Calculated properties

1. InAsSTe2, sheet: PW91 (remark: doubtful) EA 5.64 eV
2. Y3InN4 (space group C2/m): DFT-PBEsol theoretical energy gap 1.01 eV
3. AuSbS2 (space group P4mm), +2.4% [110] uniaxial strain: revPBE+D3(BJ) (remark: doubtful) strain energy 5.064 meV atom⁻¹
4. In2SeS (space group R3m): GW (G0W0@PBE) theoretical lowest direct band-gap energy E_dir 1.173 eV